When the recoil ejection of AlF from the surface of fluorinated α-Al2O3(1-102) (8.2 terminal + 8.2 bridging F nm⁻²) (simulated at 0 K in a 1.22 nm² cell, one trajectory: AlF (3 Al-O and 2 Al-F bonds to the surface, Al 1.57 Å below the highest atom) kicked as a whole along the outward normal with 15.79 eV) is calculated with r²SCAN molecular dynamics, the sum of the sphere-projected local magnetic moments on the AlF at 6.67 fs is 0.00 Bohr magnetons, the sum of the sphere-projected local magnetic moments on the AlF at 13.58 fs is 0.00 Bohr magnetons, the sum of the sphere-projected local magnetic moments on the AlF at 21.04 fs is 0.00 Bohr magnetons, the sum of the sphere-projected local magnetic moments on the AlF at 28.03 fs is 0.00 Bohr magnetons, the sum of the sphere-projected local magnetic moments on the AlF at 37.32 fs is 0.00 Bohr magnetons and the sum of the sphere-projected local magnetic moments on the AlF at 47.78 fs is 0.26 Bohr magnetons.